DFT results

Compound; Symmetry; observed; Functional; Remark; Result
H in Cu–2 ppm Ca at 130 °C; -; -; GGA-PBE; -; "migration barrier 0.355 eV; trap's binding energy 0.180 eV"
BeAl2Se4; I-4; -; r2SCAN+rVV10; -; "density 4.07 g/cm³; energy above competing phases -5 meV/atom; cohesive energy 4.16 eV/atom"
barium copper tin selenide; No. 40; band gap 1.72 eV (orthorhombic); HSE; -; calculated band gap 1.5 eV
KGeSiH(11-20); No. 156; -; r2SCAN+rVV10; -; ionization potential 3.8 eV
malayaite (CaSnSiO5); -; -; DD-r2SCANH with spin-orbit coupling; -; excess of the least direct gap over the band gap by DD-r2SCANH 0.12 eV
EuAlF5; C2/m; -; r²SCAN; the magnetic order is undecided; net magnetic moment 1.0 μB per atom
Ir6BeSn5B; P-62m; -; r²SCAN; -; volume 17 Å³ per atom
Ti2Sn; No. 194; -; r²SCAN; -; calculated band gap 0.0 eV
MgNi2GaGe; No. 156; -; r²SCAN; -; calculated band gap 0.0 eV
beryllium imide; No. 129; -; r2SCAN+rVV10; -; formation energy -0.9 eV per atom
CaCuSb(10-12); No. 194; -; r2SCAN+rVV10; -; work function 3.5 eV
LaScS3; No. 62; -; r2SCAN+rVV10; -; volume 23 Å³ per atom